First-principles data

Crystal	System	Functional	Cation relaxation energy (E_relaxed − E_neutral geometry) [eV]	Energy change of the anion on relaxation from the neutral geometry [eV]
gaseous WHCl4	name: tetrachlorohydridotungsten	ωB97M-V//ωB97X-D3(BJ)	-0.25	-0.63